DFT results

According to LDA, trigonal Fe(CN)2 in P-31m, trigonal has an E_f of 0.33 eV/atom.

According to r2SCAN, Cs3CuO4 in I-42m has a net magnetic moment μ of 0.50 Bohr magnetons per atom.

At the r2SCAN+rVV10 level, cubic K2NiBr6 in Fm-3m, cubic shows a volume of 28.3 Å3/atom.

At the HSE06 level, trigonal LaMgAuP2 in P3m1, trigonal shows a calculated E_gap of 0.84 eV.

According to r2SCAN, monoclinic Sr4Cu5 in P2/m, monoclinic (without spin polarization) has a theoretical density of 4.40 g/cm3, a crystal binding energy relative to isolated atoms of 2.97 eV/atom and a N(E_F) of 0.504 per eV per atom.

According to r2SCAN, orthorhombic LaIr3Si2 in Imma, orthorhombic has a volume of 16.6 Å3/atom.

According to r2SCAN, tetragonal FeBeSi in I4mm, tetragonal has a modulus of rigidity of 189.5 GPa and an elastic modulus (E) of 440 GPa.

According to r2SCAN, monoclinic Mg2BeN2 in P21/c, monoclinic has a volume of 10.6 Å3/atom.